Within PBE, ScVIr5B3 in Cmmm is found to have a ρ_calc of 14.03 g/cm3, an energy above the convex hull of competing phases of 91 meV/atom, a cohesive energy per atom of 7.02 eV atom⁻¹ and a density of states at the Fermi level of 0.56 per eV per atom.
Within r2SCAN+rVV10, SbClF2 in Ama2 is found to have a ρ_calc of 3.82 g/cm3, an energy above the convex hull of competing phases of 31 meV/atom and a cohesive energy per atom of 3.48 eV atom⁻¹.